Computed values

Ti3MoCu2 (space group P4/mmm), (110) surface, 4.4 Å film; hybrid DFT (HSE06); N(E) within ~0.2 eV of EF: 0.578 states/eV per atom
cadmium diarsenide (space group P21/c), (001)-oriented surface, d_slab = 4.1 Å; HSEsol; computed direct band gap: 1.244 eV
beta-zirconium monosilicide, (100)-oriented surface, d_slab = 5.6 Å; PET-MAD-S 1.6 (machine-learned potential); γ_surf: 2.38 J m-2
yttrium oxide YO2 (space group C2/m), (010)-oriented surface, d_slab = 3.7 Å; hybrid DFT (HSE06); electron affinity (EA): 1.43 eV
La2O3 (space group R-3c), (0001) surface, 5.1 Å film; DFT (r2SCAN); γ_surf: 0.96 J m-2
Ba6Sr5CaMg4 intermetallic (space group C2/m); DFT (r2SCAN); formation energy from the elements: -0.02 eV atom⁻¹
VPt4S3Se7 (space group Cm), sheet, 2 layers; mBEEF (remark: doubtful); IP: 5.44 eV
CrRu2 (space group C2/m), (100) surface, 4.6 Å film; r2SCAN+rVV10; work function: 4.42 eV
tantalum vanadium nitride Ta3VN4 (space group P-6m2); DFT (PBEsol); VRH shear modulus G: 251.8 GPa; VRH-averaged elastic modulus E: 610.8 GPa; C11: 655.6 GPa; C12: 205.3 GPa; C13: 154.4 GPa; C33: 861.8 GPa
InGa7Te2Se6 (space group P3m1), In_i[0], relative to the pure elements, supercell of 48 atoms; rVV10; E_form: 1.21 eV
magnesium scandium copper germanide Mg3Sc3CuGe2 (space group P-62m), (10-10)-oriented surface, d_slab = 12.1 Å; vdW-DF-C09; N(E) within ~0.2 eV of EF: 0.523 states/eV per atom
HfTiCu intermetallic (space group P4/nmm), (110)-oriented surface, d_slab = 6.5 Å; DFT (PBEsol); N(E) within ~0.2 eV of EF: 1.408 states/eV per atom